Calculated properties

Formula; System; Method; Calculated bandgap energy [eV]; experimental value
sphalerite (zinc(II) sulfide); (110) facet, 17.0 Å film; PBEsol+D3(BJ); 2.26; bulk ZnS (zincblende, F-43m): band gap = 3.7 eV (300 K)